Q: What does r2SCAN give for tetragonal Ti2ON [P4/mmm, #123]?
A: The magnetic moment is 0.0 μB/atom.

Task: estimate the DD-RSH-CAM with spin-orbit coupling result for GaNbO4 [C2/m].
Answer: calculated excess of the least direct gap over the band gap by DD-RSH-CAM 0.27 eV